single Pd adatom on α-cristobalite SiO2(101) with 4.9 single silanols per nm², no chemical reaction with the support | PBEsol (remark: the same calculation in r2SCAN+rVV10 missed its lab check) | adsorption energy relative to the isolated gas-phase atom (positive = exothermic): 1.60 eV